First-principles data

Compound  Symmetry  System  Theory  Remark  Result  measured
hexagonal TaSSe  P63mc, hexagonal  2D sheet, 2-layer slab  vdW-DF-C09  doubtful  E_vac − EF 5.73 eV  -
cubic ordered Al0.25Ga0.75N  Pm-3m, cubic  -  WC  doubtful: it includes the strain energy of another functional's geometry  alloy formation enthalpy from the Fm-3m parent compounds AlN and GaN 24.86 meV/atom  -
MgNSe3  R-3  sheet, 2 layers  DFT-LDA  -  DOS within ~0.2 eV of EF 0.180 states/eV per atom  -
tetragonal ordered AlSb0.5As0.5  P-4m2, tetragonal  -  PET-OMat-S (machine-learned potential)  -  V/N 26.8 Å³ per atom  -
tetragonal ordered Si1.5Ge0.5C  I-4m2, tetragonal  (100) facet, 8.2 Å thick  PBE+D3(BJ)  -  DOS within ~0.2 eV of EF 0.187 states/eV per atom  -
rhombohedral KYS2  R-3m, rhombohedral  (11-20) facet, 4.1 Å thick  HSE  -  IP 6.00 eV  -
TaS2  -  2D sheet  GGA-PBE  -  lattice constant a 3.341 Å; nearest-neighbor distance averaged over all atoms 2.482 Å; thickness excluding van der Waals radii 3.125 Å; average distance from S to its 3 nearest neighbors 2.482 Å  -
hexagonal SrPtAs  P63/mmc, hexagonal  -  PET-OMAD-S (machine-learned potential)  -  V/N 23.2 Å³ per atom  -
monoclinic InAlBN3  Cm, monoclinic  -  HSE06@PBE  -  calculated largest energy gap near the Fermi level 1.984 eV; calculated ε(lowest unoccupied) − ε(highest occupied) 1.984 eV  -
orthorhombic Cs2Ag2I3Cl3  Fmm2, orthorhombic  -  GGA-PBE  doubtful: the gap is so narrow that the bands may be inverted  hole effective mass (harmonic mean over directions) 0.265 mₑ  -
orthorhombic ordered Mg0.25Cd0.75O  Cmc21, orthorhombic  -  AM05  -  electron band mass 0.14 mₑ  -
β-TaNO  -  oxygen-site arsenic, site fraction 1/8  PW91  doubtful: it includes the strain energy of another functional's geometry  substitution energy E_sub 8.47 eV  -
hexagonal MnNiGe  P63/mmc, hexagonal  -  PW91  -  DOS within ~0.4 eV of EF 0.677 states/eV per atom; DOS spin polarization near EF -17.03 %; largest local spin magnetic moment μ_spin 2.868 Bohr magnetons  -
tetragonal LaOI  P4/nmm, tetragonal  neutral oxygen vacancy, 24-atom supercell, elemental reference states  SCAN  doubtful: it includes the strain energy of another functional's geometry  formation enthalpy 7.03 eV  -
orthorhombic BC2N  P2221, orthorhombic  -  GGA-PBEsol  -  V/N 5.8 Å³ per atom  -
monoclinic Sn2GeZnO4  Pm, monoclinic  -  rVV10  -  V/N 17.5 Å³ per atom  -
CdZnTe2  P3m1  Tl substituting for Cd, 1 in 9  HSE  doubtful  net magnetic moment of the simulation cell (spin only) 1 Bohr magnetons  -
α-NaS  P-62m, hexagonal  (10-10) facet, 11.0 Å thick  GGA-PBEsol  -  IP 3.68 eV  -
rhombohedral MgGeTi2O6  R3, rhombohedral  -  TASK  -  hole effective mass (harmonic mean over directions) 3.698 mₑ  -
FeCoNi2B2  Fmm2  -  SevenNet-0 (machine-learned potential)  -  lowest zone-center optical phonon frequency (negative if imaginary) -240.4 cm⁻¹  -
orthorhombic AlRhCo2  Pmmm, orthorhombic  -  GGA-PBE  -  DOS within ~0.4 eV of EF 1.351 states/eV per atom; DOS spin polarization near EF -27.85 %; largest local spin magnetic moment μ_spin 1.014 Bohr magnetons  -
trigonal HfSTe  P3m1, trigonal  -  DFT-LDA  doubtful: it includes the strain energy of another functional's geometry  formation energy per atom -1.25 eV per atom  -
PbCO3  -  (010) film, about 8 Å thick  WC  -  conduction band minimum below the vacuum level 3.26 eV  -
monoclinic HfTi2  C2/m, monoclinic  (100) facet, 15.9 Å thick  GGA-PBE  -  surface formation energy 2.06 J/m²  -
orthorhombic Hg2Zn3S4Se  Imm2, orthorhombic  -  PET-MAD-S 1.6 (machine-learned potential)  -  K0 64 GPa  -
FeB-type TiSi  Pnma  (100) surface, 9.7 Å film  r²SCAN  -  surface formation energy 2.47 J/m²  -
monoclinic TiTa3O8  P2/m, monoclinic  -  GGA-PBEsol  -  density ρ 8.726 g/cm^3; nearest-neighbor distance averaged over all atoms 1.995 Å; lattice constant a 4.837 Å; b-axis lattice constant 2.922 Å; length of lattice vector c 9.677 Å; lattice angle β of the conventional cell 90.59 degrees  -
trigonal ordered ZrS1.5Se0.5  P3m1, trigonal  neutral selenium-on-sulfur antisite defect (site 2 of 3), 24-atom supercell, elemental reference states  PET-OMat-S (machine-learned potential)  doubtful: it includes the strain energy of another functional's geometry  formation enthalpy 0.36 eV  -
NaCl  -  (110) facet, 15.8 Å thick  LAK  doubtful: it includes the strain energy of another functional's geometry  surface formation energy 0.45 J/m²  NaCl (Fm-3m): surface energy 0.3 J/m² (experimental)
orthorhombic ZrHfGeSiO8  Pmmm, orthorhombic  -  PW91  -  formation energy per atom -2.69 eV per atom  -
trigonal ordered Mg0.5Zn0.5O  P3m1, trigonal  -  GGA-PBE  -  V/N 12.3 Å³ per atom  -
tetragonal K4OI2  I4/mmm, tetragonal  (100) facet, 10.7 Å thick  PBE+D3(BJ)  -  conduction band minimum below the vacuum level 1.27 eV  -